First-principles data

At the PBEsol on r²SCAN geometries level, Au on Cu's site in amorphous Cu50Zr50 (mean over sites) (remark: not checked against measurements; a learned potential made the glass) shows an energy of substitution with Au and Cu chemical potentials taken from the bulk elements of -0.67 eV.
According to ωB97M-V/C-PCM//B3LYP-D4, Si–N bond cleavage by H3PO4 together with H3O⁺ in the silicon nitride cluster model Si(NH2)3-NH2 in aqueous solution (1 M pre-complexed etchant, +3 explicit H2O, associative route, alternative to the lowest route found) (remark: this method missed its lab check; ωB97M-V's Si-N barriers are far below those from measured etch rates) has a Gibbs energy of activation at 25 °C taken as the largest increase from the reactants or any preceding minimum of 80.1 kJ/mol.
At the DFT-r2SCAN level, a Ga atom (neighbours O at 1.88, 1.92, 1.97 and 2.05 Å; H at 1.63 Å; nearest metal Zn at 2.97 Å; 1.63 Å from the defect) at an O vacancy with one H 4.1 Å away (charge -1; as H on metal; the missing O was bonded to 2 Ga and 1 Zn; the metals nearest to the vacant site are In at 2.0 Å, In at 2.1 Å, In at 2.4 Å, Ga at 2.8 Å and Ga at 3.5 Å) in amorphous InGaZnO4 (remark: such values missed their lab check; a learned potential made the glass; it may ionize in a larger cell; metals trap two of the electrons, and in HSE06 such forms are almost never as stable as charge +1) shows a C_Q(⁷¹Ga) of -25.5 MHz and an asymmetry parameter η of the electric field gradient tensor of 0.30.
According to r²SCAN+rVV10, wurtzite-structure GaN containing 8.33 at.% zinc and 8.33 at.% silicon relative to total cations ((0001) thin film, in-plane biaxial strain -2%, one Ga40Zn4Si4N48 quasirandom supercell, homogeneous ferroelectric switching along the path through the planar h-BN-like configuration) has a mean anion displacement between the two polarization states, relative to the cations of 1.341 Å and a mean effective charge of an anion over its switching displacement of -2.91 e.
According to r²SCAN+rVV10, the reaction S-H* + Ti(NMe2)4 → S-Ti(NMe2)3* + HNMe2 (first ligand exchange) on zinc-blende ZnS(110) with 2/3 ML molecular H2S and 1/3 ML dissociated H2S (SH + H), ML counted per top Zn (1.22 nm² slab cell) (remark: the reference surface relaxed to a lower form) has a r(Ti-S), bond formed, in the product geometry of 2.45 Å.
According to PBE0-D3(BJ)//ωB97X-D3(BJ), the vapor-phase ligand metathesis of Mo(CH2CHCH2)4 with AlH3 giving MoH(CH2CHCH2)3 and AlH2(CH2CHCH2) (remark: not checked against measurements; a lower saddle may exist; one step's saddle wasn't found in DFT) has an enthalpy of the singlet transition state for step 1 of 2 relative to the separated reactants at 298 K of 10.2 kJ/mol.
According to transition-state theory with Eckart tunneling on PW6B95-D3(BJ)//ωB97X-D3(BJ), the gas-phase abstraction Ir(cod)Cp + H → Ir(cyclo[CH2CH2CHCHCH2CHCHCH])Cp + H2 (cod: 1,5-cyclooctadiene) (remark: not checked against measurements) has a log₁₀ of the rate coefficient in cm³ molecule⁻¹ s⁻¹ at 100 °C in the high-pressure limit of -11.7, a log₁₀ of the rate coefficient in cm³ molecule⁻¹ s⁻¹ at 200 °C in the high-pressure limit of -11.5, a log₁₀ of the rate coefficient in cm³ molecule⁻¹ s⁻¹ at 300 °C in the high-pressure limit of -11.3 and a log₁₀ of the rate coefficient in cm³ molecule⁻¹ s⁻¹ at 400 °C in the high-pressure limit of -11.2.
At the ωB97M(2) with measured sublimation enthalpies level, the reaction Ir(hfac)(CO)2(g) + 1/4 CH3OH(g) → Ir(s) + Hhfac(g) + 9/4 CO(g) (Hhfac: hexafluoroacetylacetone (enol), hfac: hexafluoroacetylacetonate) (remark: the same calculation in ωB97M-V missed its lab check) shows a 298 K reaction enthalpy of 1.49 eV.
According to LAK on r²SCAN geometries, an O atom (bonded to 3 Ga at 1.83 to 1.92 Å) in amorphous oxide with a metal composition of In:Ga:Zn = 2:3:1 (quenched structure 8, no defects) (remark: such values missed their lab check; a learned potential made the glass) has an electric quadrupole coupling constant C_Q of the O-17 nucleus of 5.08 MHz.
At the DFT-r2SCAN level, an N vacancy near the interface of amorphous Al2O3 on amorphous Si3N4 (5.2 Å into the amorphous Si3N4 from interface 2, at a site bonded to 3 Si) (remark: one site in one model; one charge is only metastable; the same calculation in HSE06 missed its lab check) shows an Et − Ev (+2/+1), a-Si3N4 of -0.13 eV.
At the rev-vdW-DF2 level, an ordered monolayer of the amine C4H11N (R-NH2 → RNH2*, R = butyl) on bare (110) surface of RuO2 (areal density 5.1 nm⁻², 2-molecule supercell) (remark: this kind of calculation missed its lab check; r2SCAN+rVV10's magnetism here may be an artefact; such changes were mostly too negative; without spin, though the layer may be magnetic) shows a work-function modification Δϕ due to the coating of -2.83 eV.
At the DFT-r2SCAN level, Mo_Zr in zirconium silicate (ZrSiO4) in I41/amd shows a nearest-neighbor Mo-O distance (charge state +2) of 1.99 Å, an off-centre displacement of the Mo atom at charge +2 of 0.01 Å, a nearest-neighbor Mo-O distance (charge state -1) of 2.11 Å and an off-centre displacement of the Mo atom at charge -1 of 0.31 Å.
At the DD-r²SCAN level, Si_Hf in ordered Hf0.5Zr0.5O2 in Pc (net magnetization 1 μB (q = +1), 0 μB (q = 0)) (remark: it has rearranged away from the named sites; from an extrapolated curve; such barriers missed their lab check, and real ones can be far lower) shows a nonradiative electron capture barrier in the Marcus approximation, charge state +1 before capture of 1.85 eV.
According to optB86b-vdW on r²SCAN geometries, interstitial Ga diffusion in ditungsten carbide (W2C) in P-31m (remark: not checked against measurements) has a migration energy in the (001) plane of 1.27 eV, a migration energy for three-dimensional diffusion of 2.50 eV and a transition-state solution energy of Ga, highest saddle, vs. elemental bulk Ga of 5.75 eV.
According to DFT-HSE06, Ag_Ga in CuAu-type In0.5Ga0.5As (ordered alloy, lowest-energy configuration for each charge state) (remark: the spin is unsure; not checked against measurements) has a formation energy relative to the unstrained crystal at -1.5% hydrostatic volume strain, defect charge 0 of 28 meV, a formation energy relative to the unstrained crystal at +1.5% hydrostatic volume strain, defect charge 0 of -28 meV, a change in defect formation energy at -2% biaxial strain in the (001) plane for charge state 0 of 161 meV, a change in defect formation energy at +2% biaxial strain in the (001) plane for charge state 0 of -248 meV and a ΔE_form(+1% strain, uniaxial stress ∥ [100], tetragonal cell, q = 0) of -62 meV.
At the transition-state theory on r²SCAN+rVV10 with PBEsol's prefactor level, a single magnesium adatom at an A-type step, with its square microfacet, on Ru(0001) (remark: this method missed its lab check on barriers; the program warned about an electronic state; the slab's magnetism may be an artefact) shows a k_hop,down per path (T = 25 °C) of 2.8e+07 s⁻¹, a k_hop,down per path (T = 100 °C) of 2.7e+08 s⁻¹, a k_hop,down per path (T = 250 °C) of 3.5e+09 s⁻¹ and a k_hop,down per path (T = 400 °C) of 1.4e+10 s⁻¹.
At the LC-ωPBE-D3(BJ)/SMD//B3LYP-D4 level, the reaction of F⁻ and NH4⁺ with Ge(OH)3-GeH3 in water breaking the Ge-Ge bond (cluster model of Ge) (with 3 extra water molecules treated explicitly, 1 mol L⁻¹ preassembled etchant, via an associative pathway) (remark: this method missed its lab check) shows a Gibbs energy change ΔG for forming the prereaction complex from the separated reactants at 25 °C of 26.2 kJ/mol, a ΔG‡(TS1) vs. separated reactants (Ge–F formation, 25 °C) of 36.8 kJ/mol, a G_rel of the 1st intermediate (adduct, T = 25 °C, referenced to separated reactants) of 36.3 kJ/mol, a G_rel of the second TS (Ge–Ge bond rupture, 25 °C, zero at the isolated reactants) of 147.2 kJ/mol, a Gibbs free energy change at 25 °C from the separated reactants to the second intermediate, with the bond broken and a new group bonded to the central atom of 141.9 kJ/mol and a free energy of the third activated complex (H transfer) relative to the sum of the individual reactant free energies at 25 °C of 144.8 kJ/mol.
According to LAK on r²SCAN geometries, an O atom (bonded to 2 In and 2 Zn at 1.98 to 2.22 Å) in amorphous oxide with a metal composition of In:Ga:Zn = 2:1:3 (quenched structure 7, no defects) (remark: such values missed their lab check; a learned potential made the glass) has an electric quadrupole coupling constant C_Q of the O-17 nucleus of -2.75 MHz.
At the rev-vdW-DF2 level, the reaction Rh(CH2CHCHCH2)(Cp)* → Rh(cyclo[CCHCHCHCH])(CH2CHCHCH2)* + H* on Rh(211) precovered with 7.3 CO per nm² (simulation cell of 1.78 nm² in the surface plane) shows a dTS(C-H), breaking bond of 1.60 Å, an imaginary frequency of the transition state (magnitude, rigid slab) of 967 cm-1, a net Bader charge of the adsorbate at the transition state of 0.38 e and a ZPE correction to the forward barrier of -0.24 eV.
According to RPBE//r²SCAN+rVV10, the reaction SbH* → Sb* + H* (decomposition of an adsorbed fragment; the group's H moves to a surface Ge atom that is bonded to its site) bridging neighbouring atoms of two dimers in one row (Ge and Ge) on Si(001)-2×1 topped by a layer of Ge and otherwise clean (periodic cell with a 2.36 nm² cross section) (remark: not checked against measurements) has a reaction energy (to the product, at the best site found) of -0.87 eV.
At the DFT-r2SCAN level, a Ga atom (with a share of the trapped electrons; neighbours O at 1.88, 1.93 and 2.02 Å; nearest metal Zn at 2.65 Å; 1.6 Å from the defect) at an O vacancy (charge 0; the missing O was bonded to 1 In, 1 Ga and 1 Zn; nearest metals Zn at 1.6 Å, Ga at 1.6 Å, In at 2.2 Å, Ga at 3.2 Å and Ga at 3.7 Å) in amorphous In-Ga-Zn oxide (In:Ga:Zn = 3:2:1) (remark: not checked against measurements; a learned potential made the glass; with the core hole its sign may differ) shows an initial-state gallium 1s core-electron binding energy minus its mean value in the film without defects of 0.14 eV and a defect-induced initial-state shift in the Ga 1s binding energy of the same atom of 0.29 eV.
According to HSE06 on r²SCAN geometries, an O atom (bonded to 2 Ga and 1 Zn; 3.33 Å from the defect) at interstitial H (charge +1; as a hydroxyl; nearest metals Ga at 2.3 Å, Ga at 2.6 Å, Ga at 2.7 Å, Ga at 3.1 Å and Ga at 3.3 Å) in amorphous Ga-Zn mixed oxide with a molar Ga-to-Zn ratio of 2:1 (remark: such values missed their lab check; a learned potential made the glass; includes a lasting rearrangement of the glass) has an electric quadrupole coupling constant C_Q of the O-17 nucleus of 6.19 MHz.
According to DFT-PBEsol, the Co-decorated Σ9 [1-10] (221) symmetrical tilt GB in CsCl-type RuAl (Co on Al sites) (solute concentration per unit boundary area: 1.25 nm⁻²) (remark: not checked against measurements) has a minimum E_seg with respect to an equivalent bulk RuAl site (negative if bound) of -0.54 eV.
According to PBEsol ΔSCF on r²SCAN+rVV10 geometries, a C atom (in C2H6Ga; bonded to 3 H and Ga; one of 2 alike) of the adsorbed product of the step O-H* + GaMe3 → O-GaMe2* + CH4 on hydroxyl-covered m-HfO2(-111) with terminal OH at 2.3/nm², bridging OH at 2.3/nm² and H2O at 2.3/nm² (θ = 0.76 nm⁻²) (remark: not checked against measurements; the product may have lower forms) has an EB(C 1s) − EB(C 1s, C bonded to 3 H and Ga in gas-phase GaMe3) of -0.99 eV.